DFT-HSE06 gives the (001) surface of RbK2H2F (space group I4/mmm) (8.4 Å film) a slab thickness d between the centres of the outermost atoms of 5.730 Å and a separation of the closest pair of atoms of 2.801 Å.